Formula & Symmetry & System & experiment & Method & Remark & Result \\
\hline
Ge2 Si1 Zr1 & P3m1, trigonal & - & - & optB88-vdW & doubtful: it includes the strain energy of another functional's geometry & energy of formation -0.1 eV per atom \\
MnCoB2 & P21/m & - & - & GGA-PBEsol & not the ground state & energy of formation -0.4 eV per atom \\
Ba2 O6 Ru1 Zr1 & P4/mmm, tetragonal & - & - & r2SCAN meta-GGA & doubtful & largest spin moment on one atom 1.563 μB \\
Sr2SI2 & Ibam & - & - & HSE06@PBE & - & theoretical band gap 4.1 eV \\
Cd3 In2 O8 Sn1 & Cm, monoclinic & - & - & r2SCAN meta-GGA & - & energy of formation -1.5 eV per atom \\
potassium niobium oxide (KNbO$_3$) & Pm$\bar{3}$m, cubic & (001)-plane biaxial strain: +3%, cell clamped out of plane & unstrained KNbO3 (cubic, Pm-3m): highest zone-centre phonon = 815 cm⁻¹ (1180 K, LO3 mode, IR reflectance) & PET-MAD-S 1.6+D3(BJ) (machine-learned potential) & without LO-TO splitting & top optical phonon 438 cm⁻¹ \\
Hf2CSe2 & I4/mmm & on the lattice of Hf2CS2 & - & r2SCAN meta-GGA & - & theoretical band gap 0.0 eV \\
Hf2 Ti7 & Amm2, orthorhombic & - & - & AM05 & - & density of states within about 0.2 eV of the Fermi level 0.937 states/eV per atom \\